Compound	Space group	Case	Theory	Result
ZnRhCuSi	F-43m	-	HSE06	DOS near EF (about ±0.2 eV) 0.311 states/eV per atom; average Fermi velocity 9.809 10⁵ m/s
scandium digermanide (ScGe2)	Cmcm	+3.6% [001] uniaxial strain	HSE06	DOS near EF (about ±0.2 eV) 0.304 states/eV per atom; strain energy 11.58 meV/atom; σ_uniaxial (tensile > 0) 5.757 GPa
HfNbCSb	P63mc	-	HSE06	DOS near EF (about ±0.2 eV) 0.220 states/eV per atom
Ti4PtPd	P4/mmm	-	mBEEF	DOS near EF (about ±0.2 eV) 0.554 states/eV per atom
Ta3Nb2Au	P4/mmm	-	PBEsol	DOS near EF (about ±0.2 eV) 0.916 states/eV per atom; G_VRH 58.12 GPa; Hill Young's modulus EH 159.2 GPa; elastic stiffness constant C11 275.7 GPa; elastic stiffness constant C12 185.4 GPa; elastic stiffness constant C13 158.1 GPa
LuScZnIn	I4/mmm	+3% biaxial strain parallel to (110)	LDA+SOC	DOS near EF (about ±0.2 eV) 0.799 states/eV per atom
SrCu4As2	R-3m	-	HSE06	DOS near EF (about ±0.2 eV) 0.114 states/eV per atom
PdSnBi2	Cmmm	-	optB88-vdW	DOS near EF (about ±0.2 eV) 0.610 states/eV per atom